{"compound": "oxygen interstitial near the heterointerface of an amorphous SiO2 film on amorphous InGaZnO4", "system": "2.9 Å into the amorphous InGaZnO4 from interface 2, bonded to 2 O + 1 Zn at charge +2, bonded to 1 In + 1 Si + 2 Zn at charge -2", "method": "HSE", "remark": "one site in one model; its depth differs with its charge", "total spin magnetisation in charge state -1 [μB]": 1, "nearest-neighbor distance of the O atom, to Si, charge state -1 [angstrom]": 1.727, "atomic charge of O in the intrinsic atomic orbital basis, charge state -1 [e]": -0.76, "Hirshfeld spin population of the most spin-polarized atom, O, charge state -1 [μB]": 0.52}